[optB88-vdW//rev-vdW-DF2] the reaction 1/2 [Cu(iPr-amd)]2(g) + 7/6 AlI3(g) → Cu(s) + 7/6 AlI(g) + CH3CH(CH3)NCHCH3(g) + 2/3 CH2CCH2(g) + HCN(g) + 7/3 HI(g), iPr-amd: N,N'-diisopropylacetamidinate (remark: this method missed its lab check, putting depositions too far uphill): electronic reaction energy = 7.26 eV, reaction free energy with each gas at 1 bar (200 °C) = 3.27 eV, reaction free energy with each gas at 1 bar (300 °C) = 2.55 eV, reaction free energy with each gas at 1 bar (400 °C) = 1.84 eV
[rev-vdW-DF2] the reaction Co(tmeda)Cl2(g) + 2/3 Al(CH3)3(g) → Co(s) + 2/3 AlCl3(g) + CH3N(CH3)CHCHN(CH3)CH3(g) + 2 CH4(g), tmeda: tetramethylethylenediamine (remark: this method missed its lab check, putting depositions too far uphill): electronic reaction energy = -1.70 eV, reaction free energy with each gas at 1 bar (200 °C) = -2.99 eV, reaction free energy with each gas at 1 bar (300 °C) = -3.23 eV, reaction free energy with each gas at 1 bar (400 °C) = -3.46 eV